{"compound": "HgInAsSe", "space_group": "R3m", "method": "HSE06 with spin-orbit coupling where it matters, averaged at 300 K, over all directions", "⟨mh*⟩ (HSE06) [m0]": 0.34}
{"compound": "Sc3MoN4", "space_group": "P2/c", "method": "DFT (r2SCAN)", "magnetization M [μ_B/atom]": 0.00}
{"compound": "hexagonal TlSc₄Se₃", "space_group": "No. 194", "method": "DFT (r2SCAN)", "calculated electronic band gap [eV]": 0.00}
{"compound": "triclinic LiMoO₂", "space_group": "No. 2", "method": "DFT (r2SCAN)", "theoretical density [g/cc]": 6.10, "energy above the convex hull of competing phases [meV atom⁻¹]": -9, "E_coh per atom [eV/atom]": 5.33}
{"compound": "hexagonal Ba₃MoN₃", "space_group": "No. 176", "system": "(101̄0) face", "method": "DFT (r2SCAN)", "work function [eV]": 2.29}
{"compound": "tetragonal Cu₂InGaS₄", "space_group": "No. 82", "method": "hybrid DFT (HSE06)", "magnetization M [μ_B/atom]": 0.00}
{"compound": "monoclinic Ag₂ZnSnSeS₃", "space_group": "No. 8", "method": "r2SCANh", "enthalpy of formation [eV/atom]": -0.50}
{"compound": "rhombohedral (CS₂)(S₁₂)", "space_group": "No. 166", "system": "(112̄3) face", "method": "r2SCAN+rVV10", "E_surf [J m-2]": 0.14}
{"compound": "rhombohedral LiNi₃Ga₄", "space_group": "No. 166", "method": "DFT (r2SCAN)", "bulk modulus K [GPa]": 137}
{"compound": "monoclinic Hf₃ZrN₂", "space_group": "No. 12", "system": "(112) face", "method": "DFT (r2SCAN)", "work function [eV]": 3.91}
{"compound": "trigonal In₂Al₄O₉", "space_group": "No. 165", "system": "point defect Cᵢ", "method": "DFT (r2SCAN)", "remark": "with the framework broken", "binding energy of a single interstitial C atom [eV]": -6.78}
{"compound": "MgHgSi2As4", "space_group": "I-4", "method": "HSEsol", "magnetization M [μ_B/atom]": 0.00}
{"compound": "MgZnGe", "space_group": "P4/nmm", "system": "(111) surface", "method": "DFT (r2SCAN)", "remark": "on (111), C next to Mg, H to Ge and Mg", "dissociative adsorption barrier of gas-phase CH₄ (r2SCAN) [eV]": 1.728, "dissociation barrier of adsorbed CH₄ (r2SCAN) [eV]": 1.80, "DFT-r2SCAN transition-state energy for bond cleavage in CH₄ [eV]": 1.73}
{"compound": "PrCuGe2", "space_group": "Cmcm", "system": "(131) surface", "method": "DFT (r2SCAN)", "energy of adsorption of H₂O (r²SCAN meta-GGA) [eV]": -0.80, "energy of adsorption of NH₃ (r²SCAN meta-GGA) [eV]": -0.93, "r2SCAN adsorption energy difference (H₂O minus NH₃) [eV]": 0.124}
{"compound": "trigonal La₃Te₂S", "space_group": "No. 164", "system": "(101̄2) face", "method": "DFT (r2SCAN)", "r2SCAN-calculated energy of nondissociative adsorption of H₂ [eV]": -0.12}
{"compound": "ZnBeS2", "space_group": "I-42d", "method": "DFT (r2SCAN)", "magnetization M [μ_B/atom]": 0.00}
{"compound": "orthorhombic Ir₂Zn₂B", "space_group": "No. 63", "method": "DFT (r2SCAN)", "enthalpy of formation [eV/atom]": -0.33}
{"compound": "Co3ZnGa4", "space_group": "Pmmm", "method": "DFT (r2SCAN)", "bulk modulus K [GPa]": 146}
{"compound": "monoclinic BaAlBO₄", "space_group": "No. 8", "method": "DFT (r2SCAN)", "average volume per atom [A^3/atom]": 13.6}
{"compound": "monoclinic Gd₇BiNi₈O₁₆", "space_group": "No. 12", "method": "hybrid DFT (HSE06)", "theoretical density [g/cc]": 6.51, "energy above the convex hull of competing phases [meV atom⁻¹]": 186}
{"compound": "La2GeS", "space_group": "R-3m", "system": "(10-14) surface", "method": "DFT (r2SCAN)", "remark": "on (10−14), next to La", "dissociative adsorption barrier of gas-phase H₂ (r2SCAN) [eV]": 0.245, "dissociation barrier of adsorbed H₂ (r2SCAN) [eV]": 0.38, "DFT-r2SCAN transition-state energy for bond cleavage in H₂ [eV]": 0.25}
{"compound": "La4Sn2I3", "space_group": "P-3m1", "method": "optB86b-vdW", "average volume per atom [A^3/atom]": 37.4}
{"compound": "tetragonal CuInTe₂", "space_group": "No. 122", "system": "(110) face", "method": "r2SCAN+rVV10", "electron affinity (semilocal DFT) [eV]": 4.31, "ionization potential (semilocal DFT) [eV]": 4.78}
{"compound": "orthorhombic LaSc₂Se₄", "space_group": "No. 63", "method": "DFT (r2SCAN)", "elastic shear modulus [GPa]": 37, "E-modulus [GPa]": 94}